Simulation summary

r2SCAN meta-GGA run on oxygen vacancy near the a-Y2O3/a-SiO2 interface, 2.7 Å into the amorphous Y2O3 from interface 1, at a site bonded to 4 Y (remark: one site in one model; not converged with the cell's size; the same calculation in HSE06 missed its lab check) finished: effective correlation energy U (negative for negative-U behavior), charge state -1 = 0.68 eV
TASK run on interstitial H near the interface of Al2O3 on cation-terminated In0.5Ga0.5As(001), 0.1 Å into the amorphous Al2O3 from interface 1, the upper cation-terminated (001) face of In0.5Ga0.5As against Al2O3, bonded to 1 O at charge +1, bonded to 1 O at charge -1 (remark: one site in one model; the H stays a proton, with its electrons on the stack's own atoms; the same calculation in HSE06 missed its lab check) finished: effective correlation energy U (negative for negative-U behavior), charge state 0 = -0.27 eV